DFT results

Within DFT (r2SCAN), tantalum phosphide (space group P-6m2, #187) is found to have a C11 of 308 GPa, a C12 of 122 GPa, a C13 of 161 GPa, a C33 of 446 GPa and a C44 of 204 GPa.
Within r2SCAN shifted to the HSE06 gap, Sr<sub>2</sub>InNbO<sub>6</sub> (space group Fm-3m, #225) is found to have a RI (long-wavelength limit) of 2.00, an electronic part of the relative permittivity (ε<sub>el</sub>) of 4.01, a 589 nm refractive index of 2.05, an Abbe's number of 33, an E<sub>onset</sub> (direct absorption, α = 1/μm) of 5.33 eV and a calculated absorption edge offset above E<sub>g</sub> of 0.08 eV.
Within DFT (r2SCAN), Sc<sub>2</sub>TaNbGe<sub>2</sub> (space group P-4m2, #115) (remark: metallic, and in good metals electrons carry most of the heat) is found to have a bulk/shear modulus ratio of 2.48, a longitudinal sound velocity of 5.06 km s⁻¹, a transverse acoustic velocity of 2.59 km s⁻¹, an average speed of sound of 2.90 km s⁻¹, a Debye characteristic temperature of 324 K and a κ<sub>min</sub> of 0.80 W/(m·K).
Within DFT (r2SCAN), Zr6PdGa (space group Pm-3) is found to have an average QTAIM charge of Zr of 0.62 e, an average QTAIM charge of Pd of -2.12 e and an average QTAIM charge of Ga of -1.63 e.